Relaxed structures from a DFT study of the reaction O-H* + Zr(OMe)4 → O-Zr(OMe)3* + MeOH (first ligand exchange) on hydroxylated monoclinic ZrO2(-111), with 4.5 bridging OH per nm²

They can include metastable forms, forms that only their symmetry keeps from distorting, and reference structures, such as a clean host or a free molecule. Many lattices were held, and may come from another functional. Learned potentials proposed many of the starting structures, and made any amorphous part.

A slab (3 C, 20 H, 81 O and 37 Zr atoms), relaxed in r2SCAN+rVV10 with the first 45 atoms held:
141
Lattice="11.9703 0 0 -4.9808 11.1149 0 0 0 27.5" pbc="T T F"
H 0.136 2.003 6.001
H 6.455 5.707 6.001
H 0.808 9.414 6
H 7.439 2.711 6.131
H 1.79 6.416 6.131
H -3.862 10.115 6.135
O -0.314 2.757 6.399
O 6.005 6.461 6.4
O 0.357 10.167 6.4
O 7.946 3.331 6.665
O 2.297 7.037 6.664
O -3.355 10.739 6.665
O 10.665 0.424 7.316
O 5.014 4.129 7.315
O -0.636 7.834 7.316
O 4.149 0.677 7.63
O 8.146 0.699 7.563
Zr 9.684 2.355 7.648
O -1.501 4.382 7.631
O 2.496 4.404 7.561
Zr 4.033 6.059 7.648
O -3.155 8.109 7.562
O 4.819 8.087 7.63
Zr -1.617 9.764 7.647
Zr 3.741 2.632 8.046
Zr -1.91 6.337 8.046
Zr 4.411 10.042 8.046
Zr 6.226 0.108 8.101
Zr 0.575 3.813 8.1
Zr 6.894 7.518 8.101
O 1.751 2.014 8.175
O 8.07 5.719 8.178
O 2.42 9.424 8.178
Zr 0.501 0.4 8.405
Zr 6.821 4.106 8.405
Zr 1.17 7.811 8.405
O 5.89 2.14 8.743
O 0.24 5.845 8.743
O 6.559 9.55 8.743
O -0.659 2.231 9.026
O 5.661 5.936 9.027
O 0.01 9.641 9.027
O 8.57 3.07 9.241
O 2.919 6.775 9.241
O -2.731 10.48 9.241
O 3.789 2.992 9.995
O -1.85 6.728 9.993
O 4.464 10.421 9.98
O 6.672 0.199 10.309
O 1.031 3.886 10.334
O 7.359 7.595 10.316
O 0.25 0.316 10.545
O 6.564 4.021 10.546
O 0.91 7.725 10.546
Zr 5.553 2.03 10.843
Zr 6.237 9.436 10.842
Zr -0.106 5.745 10.873
O -1.405 4.166 11.024
O 4.923 7.876 11.037
O 4.242 0.461 11.065
Zr -0.284 2.331 11.168
Zr 6.044 6.044 11.167
Zr 0.401 9.743 11.163
Zr 8.615 3.56 11.258
Zr 2.971 7.255 11.25
Zr -2.684 10.944 11.289
O 9.729 1.74 11.394
O 4.082 5.423 11.399
O -1.545 9.14 11.453
Zr 8.424 0.169 11.567
Zr 2.767 3.858 11.591
Zr -2.851 7.56 11.607
O 1.78 1.839 11.929
O 8.106 5.589 11.898
O 2.464 9.286 11.857
O 7.288 1.994 12.112
O 1.655 5.701 12.107
O -4.002 9.392 12.091
O 4.552 2.904 12.448
O 5.226 10.376 12.407
O -1.11 6.579 12.472
O -0.244 2.774 13.204
O 6.066 6.444 13.191
O 0.479 10.242 13.189
O 8.961 3.637 13.388
O 3.345 7.367 13.388
O -2.374 11.02 13.539
O 8.095 0.045 13.675
O 2.426 3.757 13.689
O -3.147 7.477 13.732
Zr 7.819 5.488 14.029
Zr 2.213 9.174 14.005
Zr 1.49 1.759 14.064
O 0.911 7.591 14.199
Zr 7.79 2.091 14.32
Zr 2.088 5.793 14.305
Zr 4.584 3.3 14.38
O 6.591 3.889 14.351
Zr -3.662 9.422 14.394
Zr 5.222 10.657 14.36
O 0.258 0.146 14.507
Zr -1.044 6.958 14.497
O 6.34 8.83 14.488
O 9.819 1.522 14.784
Zr -1.372 3.529 14.784
O 0.175 5.192 14.829
O 4.16 5.225 14.824
Zr 4.947 7.251 14.774
Zr -0.554 11.076 14.755
O 5.844 1.513 14.86
O -1.468 9.067 15.03
O 3.313 1.792 15.094
O -2.341 5.412 15.073
O 3.962 9.19 15.161
O 1.151 9.944 15.716
O 0.381 2.629 15.786
O 6.743 6.403 15.751
O 2.915 6.849 16.019
O 8.667 3.124 16.053
H 0.881 3.328 16.224
H 7.253 7.126 16.16
H 8.208 3.889 16.421
H 2.443 7.604 16.393
O -3.686 8.992 16.426
H 1.645 10.459 16.361
O -0.935 7.179 16.752
O -1.15 10.919 16.899
Zr -1.896 8.986 17.131
H -1.376 5.287 17.464
H 0.341 5.769 17.545
H 2.801 1.439 17.656
H 4.574 1.561 17.699
C -0.689 6.119 17.661
C 3.726 0.88 17.826
H -0.837 6.459 18.692
H 3.734 0.486 18.847
O -1.956 8.901 19.082
C -1.969 8.831 20.476
H -1.519 7.893 20.822
H -2.996 8.88 20.856
H -1.4 9.66 20.914

A slab (3 C, 20 H, 81 O and 37 Zr atoms), relaxed in r2SCAN+rVV10 with the first 45 atoms held:
141
Lattice="11.9703 0 0 -4.9808 11.1149 0 0 0 27.5" pbc="T T F"
H 0.136 2.003 6.001
H 6.455 5.707 6.001
H 0.808 9.414 6
H 7.439 2.711 6.131
H 1.79 6.416 6.131
H -3.862 10.115 6.135
O -0.314 2.757 6.399
O 6.005 6.461 6.4
O 0.357 10.167 6.4
O 7.946 3.331 6.665
O 2.297 7.037 6.664
O -3.355 10.739 6.665
O 10.665 0.424 7.316
O 5.014 4.129 7.315
O -0.636 7.834 7.316
O 4.149 0.677 7.63
O 8.146 0.699 7.563
Zr 9.684 2.355 7.648
O -1.501 4.382 7.631
O 2.496 4.404 7.561
Zr 4.033 6.059 7.648
O -3.155 8.109 7.562
O 4.819 8.087 7.63
Zr -1.617 9.764 7.647
Zr 3.741 2.632 8.046
Zr -1.91 6.337 8.046
Zr 4.411 10.042 8.046
Zr 6.226 0.108 8.101
Zr 0.575 3.813 8.1
Zr 6.894 7.518 8.101
O 1.751 2.014 8.175
O 8.07 5.719 8.178
O 2.42 9.424 8.178
Zr 0.501 0.4 8.405
Zr 6.821 4.106 8.405
Zr 1.17 7.811 8.405
O 5.89 2.14 8.743
O 0.24 5.845 8.743
O 6.559 9.55 8.743
O -0.659 2.231 9.026
O 5.661 5.936 9.027
O 0.01 9.641 9.027
O 8.57 3.07 9.241
O 2.919 6.775 9.241
O -2.731 10.48 9.241
O 3.789 2.993 9.995
O -1.85 6.729 9.993
O 4.465 10.422 9.98
O 6.672 0.2 10.309
O 1.032 3.886 10.334
O 7.359 7.595 10.317
O 0.251 0.317 10.545
O 6.565 4.022 10.546
O 0.911 7.726 10.546
Zr 5.554 2.03 10.843
Zr 6.238 9.436 10.842
Zr -0.106 5.745 10.874
O -1.405 4.166 11.024
O 4.924 7.877 11.036
O 4.242 0.461 11.064
Zr -0.283 2.331 11.168
Zr 6.045 6.045 11.168
Zr 0.402 9.744 11.163
Zr 8.616 3.561 11.258
Zr 2.971 7.256 11.25
Zr -2.684 10.944 11.289
O 9.73 1.741 11.394
O 4.082 5.424 11.399
O -1.544 9.14 11.453
Zr 8.425 0.17 11.567
Zr 2.768 3.859 11.591
Zr -2.85 7.561 11.608
O 1.781 1.839 11.929
O 8.107 5.59 11.899
O 2.465 9.287 11.857
O 7.29 1.994 12.112
O 1.656 5.702 12.106
O -4 9.392 12.092
O 4.553 2.905 12.448
O 5.228 10.377 12.407
O -1.109 6.579 12.473
O -0.243 2.774 13.204
O 6.068 6.447 13.191
O 0.481 10.242 13.189
O 8.962 3.638 13.388
O 3.345 7.368 13.388
O -2.372 11.019 13.54
O 8.097 0.045 13.675
O 2.427 3.758 13.689
O -3.145 7.478 13.733
Zr 7.821 5.49 14.029
Zr 2.213 9.175 14.005
Zr 1.491 1.76 14.064
O 0.912 7.593 14.199
Zr 7.791 2.092 14.32
O 6.592 3.891 14.348
Zr 2.09 5.794 14.304
Zr 4.586 3.301 14.379
Zr -3.659 9.422 14.398
Zr 5.225 10.657 14.361
O 0.26 0.146 14.509
Zr -1.042 6.959 14.499
O 6.342 8.831 14.489
O 9.821 1.523 14.784
Zr -1.37 3.529 14.785
O 0.177 5.193 14.828
O 4.161 5.227 14.824
Zr 4.949 7.251 14.774
Zr -0.553 11.077 14.755
O 5.846 1.514 14.859
O -1.466 9.069 15.032
O 3.315 1.793 15.092
O -2.34 5.412 15.074
O 3.964 9.19 15.16
O 1.154 9.947 15.717
O 0.382 2.631 15.786
O 6.744 6.403 15.751
O 2.916 6.85 16.019
O 8.664 3.125 16.053
H 0.881 3.332 16.221
H 7.254 7.126 16.16
H 8.203 3.888 16.423
H 2.443 7.603 16.395
O -3.682 8.986 16.428
H 1.653 10.465 16.356
O -0.931 7.179 16.753
O -1.154 10.92 16.895
Zr -1.893 8.986 17.133
H -1.37 5.286 17.462
H 0.347 5.769 17.545
H 2.912 1.529 17.593
C -0.685 6.119 17.661
C 3.761 0.88 17.827
H 4.681 1.473 17.773
H -0.834 6.457 18.692
H 3.651 0.482 18.841
O -1.945 8.908 19.086
C -1.937 8.856 20.481
H -1.513 7.908 20.833
H -2.956 8.944 20.876
H -1.334 9.672 20.899

A slab (3 C, 20 H, 81 O and 37 Zr atoms), relaxed in r2SCAN+rVV10 with the first 45 atoms held:
141
Lattice="11.9703 0 0 -4.9808 11.1149 0 0 0 27.5" pbc="T T F"
H 0.136 2.003 6.001
H 6.455 5.707 6.001
H 0.808 9.414 6
H 7.439 2.71 6.131
H 1.79 6.416 6.131
H -3.862 10.115 6.135
O -0.314 2.757 6.399
O 6.005 6.461 6.4
O 0.357 10.167 6.4
O 7.946 3.331 6.665
O 2.297 7.037 6.664
O -3.355 10.739 6.665
O 10.665 0.424 7.316
O 5.014 4.129 7.315
O -0.636 7.834 7.316
O 4.15 0.677 7.63
O 8.146 0.699 7.563
Zr 9.684 2.355 7.648
O -1.501 4.382 7.631
O 2.496 4.404 7.561
Zr 4.033 6.059 7.648
O -3.154 8.109 7.562
O 4.819 8.087 7.63
Zr -1.617 9.764 7.648
Zr 3.741 2.632 8.046
Zr -1.91 6.337 8.046
Zr 4.411 10.042 8.046
Zr 6.226 0.108 8.101
Zr 0.575 3.813 8.1
Zr 6.894 7.518 8.101
O 1.75 2.014 8.175
O 8.07 5.719 8.178
O 2.42 9.424 8.178
Zr 0.501 0.4 8.405
Zr 6.821 4.106 8.405
Zr 1.17 7.811 8.405
O 5.89 2.14 8.743
O 0.24 5.845 8.743
O 6.559 9.55 8.743
O -0.659 2.231 9.026
O 5.661 5.936 9.027
O 0.01 9.641 9.027
O 8.57 3.07 9.241
O 2.919 6.775 9.241
O -2.731 10.48 9.24
O 3.792 3.01 9.981
O -1.86 6.695 9.995
O 4.468 10.433 9.992
O 6.686 0.184 10.316
O 1.02 3.904 10.309
O 7.354 7.591 10.332
O 0.241 0.315 10.546
O 6.57 4.022 10.544
O 0.914 7.726 10.546
Zr 5.563 2.026 10.841
Zr -0.093 5.734 10.844
Zr 6.216 9.451 10.873
O 4.251 0.467 11.04
O 4.917 7.872 11.026
O -1.409 4.166 11.07
Zr -0.274 2.333 11.163
Zr 6.04 6.037 11.166
Zr 0.393 9.747 11.167
Zr 8.612 3.532 11.291
Zr 2.968 7.264 11.259
Zr -2.681 10.959 11.252
O 4.08 5.446 11.394
O -1.569 9.128 11.395
O 9.751 1.73 11.451
Zr 8.444 0.149 11.605
Zr 2.771 3.876 11.569
Zr -2.879 7.562 11.591
O 1.792 1.876 11.859
O 8.101 5.544 11.928
O 2.455 9.291 11.9
O 7.293 1.984 12.092
O 1.641 5.7 12.114
O -3.994 9.403 12.109
O 4.564 2.977 12.405
O -1.093 6.612 12.449
O 5.209 10.292 12.465
O -0.195 2.821 13.191
O 6.085 6.482 13.199
O 0.412 10.144 13.19
O 3.316 7.338 13.392
O -2.315 11.066 13.388
O 8.91 3.612 13.541
O 8.15 0.068 13.726
O 2.446 3.748 13.675
O -3.225 7.452 13.689
Zr 1.536 1.757 14.006
Zr 2.162 9.192 14.032
Zr 7.817 5.475 14.065
O 0.242 0.173 14.217
Zr 2.151 5.795 14.331
Zr -3.57 9.486 14.316
Zr 7.634 2.008 14.401
Zr 4.549 3.239 14.359
Zr -1.063 6.999 14.382
O 0.945 7.588 14.364
O 5.665 1.417 14.481
Zr 5.268 10.663 14.488
O 6.583 3.849 14.578
Zr -1.223 3.661 14.756
O 4.174 5.217 14.802
Zr 4.961 7.257 14.774
O -1.489 8.927 14.809
O 6.473 8.878 14.77
Zr -0.712 10.95 14.773
O 0.202 5.209 14.859
O 9.829 1.655 15.027
O -2.327 5.486 15.087
O 3.966 9.13 15.077
O 3.288 1.777 15.16
O 0.481 2.534 15.721
O 6.661 6.311 15.795
O 1.085 10.11 15.751
O -2.723 10.549 16.017
O 3.034 6.832 16.06
H 1.596 10.834 16.158
H 6.373 5.518 16.265
H 1.785 0.185 16.397
O 7.615 1.552 16.428
H 0.986 3.057 16.35
H 2.575 7.597 16.429
O 5.397 10.868 16.742
O 10.131 3.493 16.895
Zr 9.409 1.551 17.129
H 6.6 9.343 17.44
H 4.85 9.016 17.49
H 9.285 5.255 17.586
C 5.619 9.784 17.635
C -1.882 4.559 17.84
H -0.931 5.102 17.827
H 5.577 10.134 18.672
H 9.923 4.154 18.843
O 9.35 1.467 19.08
C 9.356 1.401 20.473
H 9.962 0.555 20.821
H 8.338 1.276 20.859
H 9.777 2.318 20.904

A slab (3 C, 20 H, 81 O and 37 Zr atoms), relaxed in r2SCAN+rVV10 with the first 45 atoms held:
141
Lattice="11.9703 0 0 -4.9808 11.1149 0 0 0 27.5" pbc="T T F"
H 0.136 2.003 6.001
H 6.455 5.707 6.001
H 0.808 9.414 6
H 7.439 2.71 6.131
H 1.79 6.416 6.131
H -3.862 10.115 6.135
O -0.314 2.757 6.399
O 6.005 6.461 6.4
O 0.357 10.167 6.4
O 7.946 3.331 6.665
O 2.297 7.037 6.664
O -3.355 10.739 6.665
O 10.665 0.424 7.316
O 5.014 4.129 7.315
O -0.636 7.834 7.316
O 4.15 0.677 7.63
O 8.146 0.699 7.563
Zr 9.684 2.355 7.648
O -1.501 4.382 7.631
O 2.496 4.404 7.561
Zr 4.033 6.059 7.648
O -3.154 8.109 7.562
O 4.819 8.087 7.63
Zr -1.617 9.764 7.648
Zr 3.741 2.632 8.046
Zr -1.91 6.337 8.046
Zr 4.411 10.042 8.046
Zr 6.226 0.108 8.101
Zr 0.575 3.813 8.1
Zr 6.894 7.518 8.101
O 1.75 2.014 8.175
O 8.07 5.719 8.178
O 2.42 9.424 8.178
Zr 0.501 0.4 8.405
Zr 6.821 4.106 8.405
Zr 1.17 7.811 8.405
O 5.89 2.14 8.743
O 0.24 5.845 8.743
O 6.559 9.55 8.743
O -0.659 2.231 9.026
O 5.661 5.936 9.027
O 0.01 9.641 9.027
O 8.57 3.07 9.241
O 2.919 6.775 9.241
O -2.731 10.48 9.24
O 3.79 2.991 9.996
O -1.851 6.729 9.992
O 4.464 10.421 9.981
O 6.672 0.199 10.31
O 1.033 3.885 10.333
O 7.358 7.594 10.316
O 0.251 0.317 10.543
O 6.565 4.021 10.547
O 0.911 7.725 10.547
Zr 5.555 2.03 10.845
Zr 6.239 9.435 10.841
Zr -0.105 5.745 10.873
O -1.405 4.167 11.025
O 4.923 7.877 11.041
O 4.243 0.461 11.07
Zr -0.282 2.332 11.166
Zr 6.045 6.044 11.168
Zr 0.402 9.743 11.162
Zr 8.616 3.56 11.259
Zr 2.971 7.252 11.252
Zr -2.685 10.944 11.29
O 9.73 1.742 11.394
O 4.082 5.422 11.396
O -1.545 9.142 11.452
Zr 8.425 0.17 11.569
Zr 2.769 3.858 11.592
Zr -2.851 7.563 11.606
O 1.782 1.839 11.928
O 8.107 5.588 11.901
O 2.466 9.284 11.858
O 7.291 1.994 12.116
O 1.656 5.697 12.109
O -4.003 9.395 12.092
O 5.236 10.385 12.405
O 4.558 2.907 12.451
O -1.111 6.587 12.465
O -0.234 2.779 13.198
O 6.064 6.44 13.191
O 0.479 10.233 13.191
O 8.967 3.635 13.392
O 3.338 7.36 13.39
O -2.388 11.023 13.541
O 8.099 0.041 13.675
O 2.427 3.748 13.69
O -3.148 7.48 13.73
Zr 7.817 5.49 14.032
Zr 2.21 9.166 14.006
Zr 1.5 1.771 14.064
O 0.913 7.583 14.215
Zr 7.801 2.087 14.327
Zr 2.084 5.78 14.318
Zr 4.592 3.296 14.384
O 6.598 3.885 14.361
Zr -3.66 9.421 14.406
Zr 5.224 10.649 14.358
Zr -1.049 6.957 14.49
O 6.341 8.827 14.486
O 0.267 0.144 14.577
O 9.825 1.511 14.801
Zr -1.361 3.551 14.774
O 0.154 5.174 14.772
O 4.162 5.222 14.814
Zr 4.943 7.245 14.775
Zr -0.55 11.074 14.755
O 5.856 1.506 14.863
O -1.467 9.069 15.028
O 3.326 1.783 15.087
O -2.352 5.426 15.08
O 3.962 9.187 15.16
O 1.153 9.941 15.719
O 0.341 2.607 15.794
O 6.737 6.402 15.752
O 2.927 6.845 16.019
O 8.686 3.127 16.059
H 7.247 7.126 16.16
H 0.053 1.814 16.264
H 8.228 3.893 16.426
H 2.453 7.595 16.401
O -3.677 8.98 16.437
H 1.654 10.463 16.354
O -0.917 7.169 16.742
O -1.15 10.911 16.894
Zr -1.879 8.972 17.128
H 0.276 5.636 17.444
H -1.477 5.326 17.504
H 2.988 1.551 17.605
C -0.701 6.088 17.641
C 3.803 0.861 17.839
H 4.749 1.411 17.802
H -0.734 6.445 18.676
H 3.667 0.456 18.847
O -1.9 8.886 19.08
C -1.815 8.796 20.468
H -1.06 8.058 20.768
H -2.779 8.494 20.894
H -1.535 9.762 20.905
